First-principles data

Within PBEsol + Landauer transport, O at the symmetric tilt GB in hcp Ru with boundary plane (10-13) and tilt axis [1-210] (interstitially segregated, 1.5 solute atoms per square nanometre) (remark: the same calculation in r2SCAN missed its lab check on pure metals' clean boundaries; may not be converged) is found to have a specific resistance added to the clean boundary's of 0.056 fΩ m², a specific resistance of 0.377 fΩ m², a mean electron reflection probability of 39.7 % and a Landauer conductance per area of 1.055 ×10¹⁵ S/m².